Simulation summary

At the r2SCAN ΔSCF on r2SCAN+rVV10 geometries level, an N atom (in C10H26MoN3O; bonded to 2 C and Mo) of the adsorbed product of the step O-Mo(NtBu)2(NMe2)* + H2O → O-Mo(NtBu)(NHtBu)(NMe2)(OH)* (earlier: Mo(NtBu)2(NMe2)2 binds at O-H and loses NMe2 as HNMe2) on (101) face of alpha-cristobalite SiO2 carrying 4.9 hydroxyls per square nanometre as single silanols (coverage 0.61 per nm²) (remark: its lab check passed, but had no case like this; the product may have lower forms) shows a core-level N 1s binding energy (from the vacuum level of the adsorbate-free surface, calibrated to one measured line) of 404.21 eV.